Computed values

Crystal & Space group & System & Functional & Remark & Surface energy [J/m²] \\
\hline
Sc$_4$AsSe$_4$ & I4/m & (110) facet, 18.0 Å film & r²SCAN & - & 0.9 \\
InSbO$_3$ & R3m & (11$\bar{2}$0) facet, 8.9 Å film & LDA & doubtful: it includes the strain energy of another functional's geometry & 1.0 \\
SrZn & Pnma & (001) surface, 9.3 Å film & optB88-vdW & doubtful: it includes the strain energy of another functional's geometry & 0.6 \\
Mg$_3$La$_4$Ge & P4/mmm & (110) facet, 11.1 Å film & GGA-PBEsol & - & 0.9 \\